Computed values

We ran HSE06 on HfAu₂ (space group I4/mmm) (remark: without LO-TO splitting) and found that its highest optical phonon frequency at Γ is 149 cm⁻¹.
We ran SOGGA on TiZrZn₂ (space group Fm-3m) and found that its volume per atom is 16.3 Å³/atom.
When BaSrMgB₂S₆ (space group Cm) ((100) in-plane biaxial strain of -1%) is calculated with HSE06, the theoretical smallest valence-to-conduction band gap at the same k-point is 2.640 eV.
We ran r²SCAN on CdZn₃O₄ (space group R3m) and found that its theoretical density is 6.047 g cm⁻³, its ⟨d_NN⟩ is 1.983 Å, its cell length a is 3.282 Å, its cell parameter along the c axis is 32.91 Å and its mean distance d_avg of the 4 nearest atoms from the Cd site is 2.160 Å.
We ran r²SCAN on AgAu₂SF₂ (space group Immm) and found that its DOS near E_F (about ±0.4 eV) is 0.172 states/eV per atom and its maximum phonon frequency at Γ (simulation cell) is 330.9 cm⁻¹.
We ran PET-MAD-S 1.6 (machine-learned potential) on HfAgZn (space group P4/nmm) and found that its single-crystal elastic constant C44 is 63.53 GPa, its Poisson's ratio (Hill) is 0.345, its polycrystalline longitudinal sound velocity is 3.533 km/s, its polycrystalline shear wave velocity is 1.720 km/s and its elastic Debye temperature θ_D is 220.5 K.
We ran PBEsol on Si6GeCSn4 (space group C2) (+1.2% biaxial strain in the (001) plane) and found that its volume per atom is 22.8 Å³/atom.
We ran vdW-DF3-opt1 on Ru₂Cu₂Zn₃Cd (space group Fmmm) ((001) in-plane biaxial strain of +2%) and found that its volume per atom is 13.9 Å³/atom.